{"formula": "hexagonal HfPdAs", "sg": "P-62m", "case": "(10-10) face, 5.7 Å thick film", "xc": "HSE06", "work function [eV]": 3.91}
{"formula": "orthorhombic Ag2Se (silver(I) selenide)", "sg": "Pnma", "case": "(010) face, 9.6 Å thick film", "experiment": "bulk Ag2Se (P212121): band gap 0.08 eV (293 K)", "xc": "HLE16", "computed band-gap energy [eV]": 1.65}
{"formula": "tetragonal La2Pt3AgSn4", "sg": "P-4m2", "case": "neutral Vac_La defect, periodic cell with 30 atoms", "xc": "PBEsol", "density of states N(E) averaged over approximately EF ± 0.4 eV [states/eV per atom]": 0.493}
{"formula": "tetragonal BaYCuNiO5", "sg": "P4mm", "xc": "HSE06", "density of states N(E) averaged over approximately EF ± 0.4 eV [states/eV per atom]": 0.302}
{"formula": "cubic ScHfRuCo", "sg": "F-43m", "case": "Ni_Co defect, on 1 of 8 sublattice sites", "xc": "PBEsol", "remark": "doubtful", "substitution energy E_sub [eV]": -0.03}
{"formula": "CdZn6O7", "sg": "C2", "case": "N substituting for O (site 1 of 4), 7.14% N", "xc": "HISS", "computed maximum gap around the Fermi energy [eV]": 2.414, "computed gap between the highest occupied and lowest unoccupied levels [eV]": 2.414, "total spin magnetic moment of the cell [μB]": 1, "largest atomic spin magnetic moment [μB]": 0.649}
{"formula": "tetragonal Ti2WGe2", "sg": "P4/mbm", "case": "Zr_Ti defect, on 1 of 12 sublattice sites", "xc": "SG4", "density of states N(E) averaged over approximately EF ± 0.4 eV [states/eV per atom]": 0.446}
{"formula": "Zr5Ge3N", "sg": "P63/mcm", "case": "C substituting for N, 1 in 4", "xc": "r2SCAN+SOC", "remark": "doubtful: it includes the strain energy of another functional's geometry", "substitution energy E_sub [eV]": 1.88}